First-principles data

Calculations on a C atom (in C4F5; bonded to 2 F and C; 1.1 Å above the adsorbate-free surface's top heavy atom) of reacted hexafluorobutadiene (split into C4F5 (on Si) and F (on Si)) on dimerized Si(100) (2×1) fully covered by OH/H pairs, one per dimer, with the OH groups in line along one side of the row (adsorbate coverage of 0.85 per nm²) with r2SCAN+rVV10 (remark: other products may be lower) yield a minimum bond distance r_min(C–F) of 1.31 Å, a length of the longest carbon–fluorine bond of 1.32 Å and a bond distance R(C–C) of 1.33 Å.

Calculations on a C atom (in C2F3O; bonded to 3 F and C) of reacted CF3COOH (split into OH (on Si) and C2F3O (on Ni and Si)) on clean NiSi(010) surface (indexed in Pnma with b as the shortest axis) (adsorbate coverage of 0.89 per nm²) with r2SCAN+rVV10 (remark: the thin slab distorts; the surface is metastable, as it has a lower form; other products may be lower) yield a minimum bond distance r_min(C–F) of 1.34 Å, a length of the longest carbon–fluorine bond of 1.36 Å, a bond distance R(C–C) of 1.50 Å and a perpendicular height above the outermost heavy atom of the adsorbate-free substrate of 2.7 Å.

Calculations on a C atom (in C2F4; bonded to 2 F and C, and to Si of the surface) of reacted C2F4 (turned into C2HF4O (with OH from the slab, on Si)) on α-cristobalite SiO2(101) with 4.9 single silanols per nm² (coverage 0.61 per nm²) with r2SCAN+rVV10 (remark: other products may be lower) yield a minimum bond distance r_min(C–F) of 1.37 Å, a length of the longest carbon–fluorine bond of 1.38 Å, a bond distance R(C–C) of 1.53 Å, a carbon–silicon bond distance to the surface of 1.93 Å and a perpendicular height above the outermost heavy atom of the adsorbate-free substrate of 0.2 Å.

Calculations on a C atom (bonded to 2 F and 2 C; one of 4 alike) of intact adsorbed octafluorocyclobutane on clean monoclinic HfO2(-111) surface (adsorbate coverage of 0.76 per nm²) with r2SCAN+rVV10 yield a minimum bond distance r_min(C–F) of 1.33 Å, a length of the longest carbon–fluorine bond of 1.34 Å, a bond distance R(C–C) of 1.57 Å and a perpendicular height above the outermost heavy atom of the adsorbate-free substrate of 3.5 Å.

Calculations on a C atom (bonded to 3 F and C) of intact adsorbed CF3COOH on Ir(111) (clean surface) (adsorbate coverage of 0.98 per nm²) with r2SCAN+rVV10 yield a minimum bond distance r_min(C–F) of 1.34 Å, a length of the longest carbon–fluorine bond of 1.35 Å, a bond distance R(C–C) of 1.54 Å and a perpendicular height above the outermost heavy atom of the adsorbate-free substrate of 3.2 Å.

Calculations on a C atom (in C5HF6O2; bonded to 3 F and C; one of 2 alike) of reacted hexafluoroacetylacetone (enol) (split into C5HF6O2 (on Ga) and H (on O)) on OH-terminated amorphous InGaZnO4 (6.9 OH nm⁻²) (adsorbate coverage of 0.86 per nm²) with r2SCAN+rVV10 (remark: one small patch, and a learned potential made the glass; the surface is metastable, as it has a lower form; other products may be lower) yield a minimum bond distance r_min(C–F) of 1.34 Å, a length of the longest carbon–fluorine bond of 1.35 Å, a bond distance R(C–C) of 1.53 Å and a perpendicular height above the outermost heavy atom of the adsorbate-free substrate of 2.7 Å.

Calculations on a C atom (in C5H2F5O2; bonded to 3 F and C) of reacted hexafluoroacetylacetone (enol) (split into C5H2F5O2 (on Ti) and F (on Ti)) on bare TiN(100) (coverage 0.86 per nm²) with r2SCAN+rVV10 (remark: other products may be lower) yield a minimum bond distance r_min(C–F) of 1.33 Å, a length of the longest carbon–fluorine bond of 1.41 Å, a bond distance R(C–C) of 1.50 Å and a perpendicular height above the outermost heavy atom of the adsorbate-free substrate of 3.2 Å.

Calculations on a C atom (in C2F3O2; bonded to 3 F and C) of reacted CF3COOH (split into C2F3O2 (on Si) and H (on N)) on non-crystalline Si3N4 functionalized with NH2 at 4.3 groups/nm² and NH at 4.3 groups/nm² (adsorbate coverage of 0.86 per nm²) with r2SCAN+rVV10 (remark: one small patch, and a learned potential made the glass; the surface is metastable, as it has a lower form; other products may be lower) yield a minimum bond distance r_min(C–F) of 1.33 Å, a length of the longest carbon–fluorine bond of 1.34 Å, a bond distance R(C–C) of 1.55 Å and a perpendicular height above the outermost heavy atom of the adsorbate-free substrate of 2.1 Å.